r2SCAN ΔSCF on r2SCAN+rVV10 geometries predicts that a surface Ta atom (bonded to H and 4 N, and to Si of the adsorbate; 0.5 Å below the adsorbate-free surface's top heavy atom; one of 2 alike) beside reacted SiH3 (split into SiH (on N and Ta) and 2 × H (on Ta)) on bare cubic TaN(100), distorted (coverage 0.65 per nm²) (remark: its lab check passed, but had no case like this; the thin slab distorts; the surface is metastable, as it has a lower form; the slab is probably too thin, so it may be 0.4 eV off; other products may be lower) has a ΔE<sub>B</sub>(Ta 4f7/2) relative to the substrate line of -0.94 eV, an initial-state contribution to the Ta 4f7/2 core-level shift relative to the substrate peak of -1.19 eV and a screening component of the substrate-referenced tantalum 4f7/2 binding-energy shift of 0.25 eV.